Relaxed structures from a DFT study of HfF3 adsorbed on Hf/N-terminated HfN(100)

They can include metastable forms and reference structures, such as a clean host or a free molecule. Learned potentials proposed many of the starting structures, and made any amorphous part.

A slab (F3Hf41N40), relaxed in rev-vdW-DF2 with the first 40 atoms held:
84
Lattice="10.1277 0 0 0 10.1277 0 0 0 25" pbc="T T F"
N 0.01 0 6
Hf 5.074 0 6
N 3.048 1.013 6
Hf 8.112 1.013 6
Hf 1.023 2.026 6
N 6.087 2.026 6
Hf 4.061 3.038 6
N 9.125 3.038 6
N 2.035 4.051 6
Hf 7.099 4.051 6
Hf 0.01 5.064 6
N 5.074 5.064 6
Hf 3.048 6.077 6
N 8.112 6.077 6
N 1.023 7.089 6
Hf 6.087 7.089 6
N 4.061 8.102 6
Hf 9.125 8.102 6
Hf 2.035 9.115 6
N 7.099 9.115 6
Hf 0.01 0 8.265
N 5.074 0 8.265
Hf 3.048 1.013 8.265
N 8.112 1.013 8.265
N 1.023 2.026 8.265
Hf 6.087 2.026 8.265
N 4.061 3.038 8.265
Hf 9.125 3.038 8.265
Hf 2.035 4.051 8.265
N 7.099 4.051 8.265
N 0.01 5.064 8.265
Hf 5.074 5.064 8.265
N 3.048 6.077 8.265
Hf 8.112 6.077 8.265
Hf 1.023 7.089 8.265
N 6.087 7.089 8.265
Hf 4.061 8.102 8.265
N 9.125 8.102 8.265
N 2.035 9.115 8.265
Hf 7.099 9.115 8.265
Hf 8.106 1.001 10.523
Hf 1.023 2.026 10.518
Hf 4.067 3.05 10.523
Hf 7.095 4.076 10.523
Hf 10.125 5.072 10.527
Hf 3.069 6.085 10.525
Hf 9.104 8.093 10.525
Hf 2.048 9.107 10.527
Hf 5.078 10.103 10.523
N 3.054 1.014 10.556
N 6.087 2.026 10.55
N 9.12 3.037 10.556
N 2.032 4.055 10.554
N 5.076 5.067 10.561
N 8.109 6.08 10.563
N 1.023 7.089 10.561
Hf 6.087 7.089 10.609
N 4.064 8.099 10.565
N 7.097 9.112 10.561
N 0.013 10.124 10.554
Hf 0.021 -0.001 12.701
Hf 3.044 1.03 12.704
Hf 6.087 2.026 12.692
Hf 9.129 3.021 12.704
Hf 2.024 4.052 12.701
Hf 1.022 7.09 12.709
N 5.064 0.02 12.799
N 8.119 1.025 12.837
N 1.023 2.026 12.843
N 4.054 3.026 12.837
N 7.109 4.03 12.8
Hf 5.045 5.009 12.793
Hf 8.172 6.045 12.804
N 3.029 6.07 12.805
Hf 4.002 8.133 12.804
N 9.144 8.109 12.805
Hf 7.129 9.169 12.793
N 0.021 5.055 12.858
N 6.087 7.089 12.86
N 2.024 9.123 12.858
F 5.165 5.244 14.94
F 7.009 8.934 14.94
Hf 6.09 7.088 15.072
F 6.106 7.08 17.001

A slab (F3Hf41N40), relaxed in rev-vdW-DF2 with the first 40 atoms held:
84
Lattice="10.1277 0 0 0 10.1277 0 0 0 25" pbc="T T F"
N 0.01 0 6
Hf 5.074 0 6
N 3.048 1.013 6
Hf 8.112 1.013 6
Hf 1.023 2.026 6
N 6.087 2.026 6
Hf 4.061 3.038 6
N 9.125 3.038 6
N 2.035 4.051 6
Hf 7.099 4.051 6
Hf 0.01 5.064 6
N 5.074 5.064 6
Hf 3.048 6.077 6
N 8.112 6.077 6
N 1.023 7.089 6
Hf 6.087 7.089 6
N 4.061 8.102 6
Hf 9.125 8.102 6
Hf 2.035 9.115 6
N 7.099 9.115 6
Hf 0.01 0 8.265
N 5.074 0 8.265
Hf 3.048 1.013 8.265
N 8.112 1.013 8.265
N 1.023 2.026 8.265
Hf 6.087 2.026 8.265
N 4.061 3.038 8.265
Hf 9.125 3.038 8.265
Hf 2.035 4.051 8.265
N 7.099 4.051 8.265
N 0.01 5.064 8.265
Hf 5.074 5.064 8.265
N 3.048 6.077 8.265
Hf 8.112 6.077 8.265
Hf 1.023 7.089 8.265
N 6.087 7.089 8.265
Hf 4.061 8.102 8.265
N 9.125 8.102 8.265
N 2.035 9.115 8.265
Hf 7.099 9.115 8.265
Hf 5.063 0.011 10.528
Hf 8.14 1.019 10.524
Hf 4.031 3.037 10.527
Hf 7.114 4.045 10.524
Hf 0.025 5.038 10.528
Hf 3.038 6.062 10.523
Hf 6.085 7.094 10.513
Hf 9.133 8.113 10.516
Hf 2.029 9.141 10.525
N 3.051 1.015 10.557
Hf 1.026 2.034 10.623
N 6.091 2.029 10.552
N 9.123 3.039 10.557
N 2.032 4.045 10.558
N 5.076 5.061 10.562
N 8.115 6.08 10.554
N 1.022 7.091 10.559
N 4.054 8.102 10.555
N 7.099 9.12 10.551
N 0.012 10.125 10.569
Hf 6.09 2.03 12.692
Hf 5.091 5.068 12.712
Hf 8.114 6.095 12.695
Hf 1.028 7.087 12.704
Hf 4.06 8.094 12.698
Hf 7.08 9.119 12.694
Hf 3.131 0.996 12.791
N 8.106 1.012 12.805
N 4.091 3.049 12.801
Hf 9.062 3.093 12.792
Hf 2.08 4.136 12.832
N 7.086 4.068 12.841
N 10.124 5.091 12.802
N 6.086 7.094 12.839
N 9.116 8.095 12.831
N 2.043 9.109 12.807
N 5.095 10.123 12.844
Hf 10.102 10.054 12.824
N 1.012 2.003 12.88
N 3.068 6.109 12.851
F 0.13 0.238 14.924
Hf 1.119 2.219 14.923
F 2.856 1.139 15.031
F 9.337 2.956 15.032

A slab (F3Hf41N40), relaxed in rev-vdW-DF2 with the first 40 atoms held:
84
Lattice="10.1277 0 0 0 10.1277 0 0 0 25" pbc="T T F"
N 0.01 0 6
Hf 5.074 0 6
N 3.048 1.013 6
Hf 8.112 1.013 6
Hf 1.023 2.026 6
N 6.087 2.026 6
Hf 4.061 3.038 6
N 9.125 3.038 6
N 2.035 4.051 6
Hf 7.099 4.051 6
Hf 0.01 5.064 6
N 5.074 5.064 6
Hf 3.048 6.077 6
N 8.112 6.077 6
N 1.023 7.089 6
Hf 6.087 7.089 6
N 4.061 8.102 6
Hf 9.125 8.102 6
Hf 2.035 9.115 6
N 7.099 9.115 6
Hf 0.01 0 8.265
N 5.074 0 8.265
Hf 3.048 1.013 8.265
N 8.112 1.013 8.265
N 1.023 2.026 8.265
Hf 6.087 2.026 8.265
N 4.061 3.038 8.265
Hf 9.125 3.038 8.265
Hf 2.035 4.051 8.265
N 7.099 4.051 8.265
N 0.01 5.064 8.265
Hf 5.074 5.064 8.265
N 3.048 6.077 8.265
Hf 8.112 6.077 8.265
Hf 1.023 7.089 8.265
N 6.087 7.089 8.265
Hf 4.061 8.102 8.265
N 9.125 8.102 8.265
N 2.035 9.115 8.265
Hf 7.099 9.115 8.265
Hf 5.091 0 10.515
Hf 8.126 0.991 10.523
Hf 1.021 2.015 10.519
Hf 4.063 3.046 10.525
Hf 7.108 4.06 10.519
Hf 0.011 5.087 10.524
Hf 3.042 6.083 10.524
Hf 6.112 7.094 10.517
Hf 2.02 9.111 10.517
N 3.055 1.01 10.557
N 6.094 2.03 10.552
N 9.13 3.037 10.561
N 2.03 4.053 10.56
N 5.079 5.073 10.551
N 8.115 6.071 10.568
N 1.016 7.095 10.586
N 4.071 8.107 10.56
Hf 9.131 8.105 10.605
N 7.096 9.115 10.566
N 0.008 10.12 10.584
Hf 3.069 1.026 12.703
Hf 6.088 2.039 12.694
Hf 9.134 3.033 12.704
Hf 2.045 4.049 12.711
Hf 5.067 5.063 12.697
Hf 4.073 8.106 12.7
Hf 0.064 0.033 12.817
N 5.078 0.011 12.825
N 8.108 1.039 12.804
N 7.105 4.044 12.827
N 0.022 5.041 12.803
Hf 8.12 6.036 12.815
Hf 1.085 7.091 12.818
N 6.087 7.089 12.794
N 9.093 8.09 12.814
N 2.09 9.133 12.785
Hf 7.085 9.155 12.812
N 1.041 2.037 12.857
N 4.071 3.045 12.854
N 3.07 6.082 12.86
F 8.199 6.344 14.955
F 7.328 8.959 14.953
Hf 9.271 8.154 15.079
F 0.089 8.472 16.712
